| Compound | Symmetry | Functional | Remark | Result |
|---|---|---|---|---|
| Sr₂Au₃Ga₄Sn | P-4m2, No. 115 | r²SCAN | - | width of the photon-energy range with hyperbolic dispersion 0.00 eV; average interband ε₂ between 800 and 2500 nm 38 |
| Ti | P63/mmc | r²SCAN | - | resistivity × MFP, worst axis 10.0 ×10⁻¹⁶ Ω m²; transport spin polarization 1 % |
| C7H10B2O5 | P-1 | r2SCAN+rVV10 | - | heat of formation -0.7 eV atom⁻¹ |
| Rb₃TlO₃ | C2/m, No. 12 | r²SCAN | - | calculated SOC-corrected minimum direct gap 1.89 eV |
| KSrInAs₂ | C2/m, No. 12 | r2SCAN+rVV10 shifted to the HSE06 gap | - | n∞ 2.93; ε∞ 8.59; optical constant n at 589 nm 3.20; long-wavelength birefringence 0.296; Δn at 589 nm 0.197; threshold energy for direct absorption of 1 per micrometer 0.87 eV |
| Li3SrP2 | C2/m | r²SCAN | - | energy offset between the first and second valence bands 0.50 eV |
| Nd₂NiMnO₆ | P2₁/c, No. 14 | r²SCAN | - | mean Ni spin magnetic moment including the spin polarization it induces 1.83 μB; mean Mn spin magnetic moment including the spin polarization it induces 3.15 μB |
| RbBiSeS | R3m, No. 160 | r2SCAN+rVV10 | - | density-of-states mass of conduction electrons 0.34 m₀; electron effective density of states (Nc) at 300 K 5e+18 per cm³; energy separation between the two lowest conduction bands 1.32 eV; valence-band hole effective mass 1.4 m₀; hole density-of-states effective mass 11 m₀; effective valence band density of states (300 K) 9.4e+20 per cm³ |
| Ca₃Y₃MnS₈ | R-3m, No. 166 | r²SCAN | - | average Bader charge of Ca 1.49 e; average Bader charge of Y 1.96 e; average Bader charge of Mn 1.27 e; average Bader charge of S -1.45 e |
| Np₂Au₃Al₄Si₂ | Cmmm, No. 65 | r²SCAN | - | bare plasma frequency ωpl 3.98 eV; vF,rms 5.75 ×10⁵ m/s; ρ0λ product 19.1 ×10⁻¹⁶ Ω m²; lowest plasma frequency ωp 2.82 eV; largest intraband plasma frequency 4.75 eV; ρλ product along the best axis 14.0 ×10⁻¹⁶ Ω m² |
| Y₂Mg₃Cu₂ | C2/m, No. 12 | r²SCAN | - | 450 nm reflectance 60 %; 550 nm reflectance 59 %; 633 nm reflectance 63 %; 650 nm reflectance 64 % |
| ScRh₄ | I4/m, No. 87 | r²SCAN | - | average volume per atom 15 Å^3/atom |
| PuReB₄ | Pbam, No. 55 | r²SCAN | - | nearest-neighbour spacing d(B–B) 1.74 Å; nearest-neighbour Re–B distance 2.31 Å; nearest-neighbour Pu–B distance 2.67 Å |
| Ba₃YTe₄ | Cmmm, No. 65 | r2SCAN+rVV10 | - | calculated band gap including spin-orbit coupling 0.00 eV |
| La2ScRh4P3 | P-4m2 | r²SCAN | - | modulus of the scandium nuclear quadrupole coupling e²Qq/h 10.9 MHz; highest nuclear quadrupole resonance frequency of scandium 2.33 MHz |
| La₄N₂Te₃ | C2/m, No. 12 | r2SCAN+rVV10 | - | energy above the ground-state hull 33 meV/atom; cohesive energy per atom 5.67 eV atom⁻¹; D_calc 6.21 g/cm³; ΔHf (incl. SOC) -1.890 eV atom⁻¹ |
| Fe₅Zn₄ | I4/mmm, No. 139 | r²SCAN | - | heat of formation 0.0 eV atom⁻¹ |
| RbPSe₃ | P3₁21, No. 152 | r2SCAN+rVV10 | - | nearest-neighbour P–Se distance 2.13 Å; nearest-neighbour spacing d(Se–Se) 2.32 Å; nearest-neighbour Rb–Se distance 3.45 Å |
| Na₄Dy₃TmSe₈ | R-3m, No. 166 | r2SCAN+rVV10 | - | density-of-states mass of conduction electrons 1.0 m₀; electron effective density of states (Nc) at 300 K 2.5e+19 per cm³; energy separation between the two lowest conduction bands 0.01 eV; valence-band hole effective mass 0.73 m₀; hole density-of-states effective mass 1.4 m₀; effective valence band density of states (300 K) 4.4e+19 per cm³ |
| Sr₆Co₅O₁₅ | C2, No. 5 | r2SCAN+U | - | ratio of bulk to shear moduli (K/G) 1.91; longitudinal sound velocity vL 5.98 km/s; transverse sound velocity 3.32 km/s; mean sound speed 3.70 km/s; ΘD 474 K; minimum lattice thermal conductivity 1.3 W m⁻¹ K⁻¹ |
| Ba₂VO₃F | Pmmn, No. 59 | r2SCAN+U shifted to the HSE06 gap | - | refractive index n along [100] at λ = 589 nm 1.99; index of refraction for b-polarized light (589 nm) 1.94; RI at 589 nm (along c) 1.99 |
| ScIr₂Zn | P4/mmm, No. 123 | r²SCAN | metallic, and in good metals electrons carry most of the heat | ratio of bulk to shear moduli (K/G) 2.92; longitudinal sound velocity vL 4.59 km/s; transverse sound velocity 2.22 km/s; mean sound speed 2.50 km/s; ΘD 302 K; minimum lattice thermal conductivity 0.83 W m⁻¹ K⁻¹ |
| La2PdZn3Ga4 | P-4m2 | r²SCAN | - | resistivity × MFP, worst axis 19.7 ×10⁻¹⁶ Ω m² |
| Tl₃Ba₂PaS₆ | C2/m, No. 12 | r2SCAN + SOC | - | SOC-induced valence-band spin splitting 0.00 meV; VB spin-splitting coefficient α 0.00 eV Å; spin-orbit-induced spin splitting in the conduction band 0.00 meV; conduction band spin splitting parameter αc 0.00 eV Å |
| Ni₃Al₇ | Im-3m, No. 229 | r²SCAN | - | average Bader charge of Ni -3.45 e; average Bader charge of Al 1.48 e |
| Sc₃BSe₆ | Cmc2₁, No. 36 | r²SCAN | - | Bader volume averaged over Sc sites 11.2 Å³; Bader volume averaged over B sites 7.1 Å³; Bader volume averaged over Se sites 29.3 Å³ |
| CaRh₂Ge₂ | I4/mmm, No. 139 | r²SCAN | - | average interband ε₂ between 800 and 2500 nm 22 |
| Rb2Pm2PaSe6 | C2/m | r2SCAN+rVV10 | - | nearest-neighbour Pa–Se distance 2.87 Å; nearest-neighbour Pm–Se distance 2.94 Å; nearest-neighbour Rb–Se distance 3.44 Å |
| Au₂Zn | P6₃/mmc, No. 194 | r²SCAN | - | interband ε2 at 0.5 eV 58; interband ε2 at 0.75 eV 16; interband ε2 at 1 eV 5.9; interband ε2 at 1.25 eV 8.9; interband ε2 at 1.5 eV 10; interband ε2 at 2 eV 8.8 |
| KVO2(SO4)·3H2O | P21 | HSE06 | - | calculated energy band gap 4.7 eV |
| BaBS₃ | P1, No. 1 | r2SCAN+rVV10 shifted to the HSE06 gap | - | n∞ 2.16; ε∞ 4.67; optical constant n at 589 nm 2.26; long-wavelength birefringence 0.241; Δn at 589 nm 0.281; Abbe's number 16 |
| Sr₃Zn₂In | Cmmm, No. 65 | r²SCAN | - | modulus of the indium nuclear quadrupole coupling e²Qq/h 70.5 MHz; highest nuclear quadrupole resonance frequency of indium 11.7 MHz |